GeTe (germanium monotelluride), 2D sheet by vdW-DF3-opt2 => conduction band minimum below the vacuum level 3.80 eV
Y₂SnTe₄(001) slab (C2/m, monoclinic), 13.5 Å thick film by r²SCAN+D3(BJ)-ATM => conduction band minimum below the vacuum level 4.41 eV
orthorhombic perovskite yttrium scandate(001) slab, 10.8 Å thick film by TM => conduction band minimum below the vacuum level 2.23 eV
BeCN₂, (100)-oriented film, about 9 Å thick, orientation given in the ordered crystal's axes, with germanium in place of the outermost carbon by WC => conduction band minimum below the vacuum level 4.14 eV
TiSi₂C₃(100) slab (Imm2, orthorhombic), 9.4 Å thick film by HSE03 => conduction band minimum below the vacuum level 3.62 eV
In₂SSe₂, 2D sheet by LAK => conduction band minimum below the vacuum level 4.21 eV
Bi₂S₂Se (R-3m, rhombohedral), 2D sheet, 1L by HSE06+D3 => conduction band minimum below the vacuum level 5.12 eV
Sr3CaS4 (P4/mmm), (110) surface, 11.8 Å film by r²SCAN+D3(BJ)-ATM => conduction band minimum below the vacuum level 1.85 eV